At the r2SCAN meta-GGA level, chalcopyrite AgGaS2 in I-42d shows an average linear thermal expansion coefficient at 100 K of 3.0 ×10⁻⁶ K⁻¹, an average linear thermal expansion coefficient at 200 K of 6.2 ×10⁻⁶ K⁻¹, an average linear thermal expansion coefficient at 300 K of 7.3 ×10⁻⁶ K⁻¹, an average linear thermal expansion coefficient at 400 K of 7.8 ×10⁻⁶ K⁻¹ and an average linear thermal expansion coefficient at 500 K of 8.0 ×10⁻⁶ K⁻¹. Measurements on it find a linear thermal expansion coefficient of 3.33 10⁻⁶/K (chalcopyrite, 301 K, average over axes, X-ray powder diffraction).
At the r2SCAN meta-GGA level, La4Ti3O12 in R-3 shows an average linear thermal expansion coefficient at 100 K of 6.0 ×10⁻⁶ K⁻¹, an average linear thermal expansion coefficient at 200 K of 9.1 ×10⁻⁶ K⁻¹, an average linear thermal expansion coefficient at 300 K of 10.5 ×10⁻⁶ K⁻¹, an average linear thermal expansion coefficient at 400 K of 11.2 ×10⁻⁶ K⁻¹, an average linear thermal expansion coefficient at 500 K of 11.5 ×10⁻⁶ K⁻¹ and an average linear thermal expansion coefficient at 700 K of 11.9 ×10⁻⁶ K⁻¹.